tetragonal Zr<sub>2</sub>YGdSb<sub>2</sub> (I4mm, #107) was studied in r²SCAN+rVV10, where its DOS at the Fermi level (SOC included) equals 0.67 per eV per atom.
Within r2SCAN, rhombohedral AuPd<sub>2</sub>Rh (R-3m, #166) is found to have a DOS at the Fermi level (SOC included) of 0.96 per eV per atom.
orthorhombic NiTaB (Cmcm, #63) was studied in r2SCAN, where its DOS at the Fermi level (SOC included) equals 0.33 per eV per atom and its SOC-corrected cohesive energy equals 6.73 eV/atom.
Within r2SCAN, monoclinic Al<sub>9</sub>Ir<sub>3</sub>Sr<sub>2</sub> (C2/c, #15) is found to have a DOS at the Fermi level (SOC included) of 0.35 per eV per atom.
tetragonal BiCu<sub>4</sub>Sr<sub>2</sub>As<sub>3</sub> (P-4m2, #115) was studied in r2SCAN, where its DOS at the Fermi level (SOC included) equals 0.26 per eV per atom.
tetragonal Nb<sub>4</sub>Ta<sub>5</sub>Zr (P4/mmm, #123) was studied in r2SCAN, where its DOS at the Fermi level (SOC included) equals 1.30 per eV per atom and its SOC-corrected cohesive energy equals 6.81 eV/atom.
orthorhombic Pt<sub>2</sub>CoS<sub>4</sub> (Imma, #74) was studied in r2SCAN, where its DOS at the Fermi level (SOC included) equals 0.45 per eV per atom and its SOC-corrected cohesive energy equals 4.22 eV/atom.
monoclinic Au<sub>2</sub>Pd<sub>3</sub>Sc<sub>4</sub> (C2/m, #12) was studied in r2SCAN, where its DOS at the Fermi level (SOC included) equals 0.53 per eV per atom.
monoclinic La<sub>6</sub>SbP<sub>3</sub>S<sub>2</sub> (C2/m, #12) was studied in r²SCAN+rVV10, where its DOS at the Fermi level (SOC included) equals 0.32 per eV per atom.
Within r2SCAN, orthorhombic SnAu<sub>14</sub>Cr (Amm2, #38) is found to have a DOS at the Fermi level (SOC included) of 0.35 per eV per atom.
orthorhombic Sn<sub>3</sub>Nb<sub>12</sub>Te (Pmmm, #47) was studied in r2SCAN, where its DOS at the Fermi level (SOC included) equals 1.05 per eV per atom.
Within r²SCAN+rVV10, Ba4AuAsO (Cmcm) is found to have a DOS at the Fermi level (SOC included) of 0.37 per eV per atom.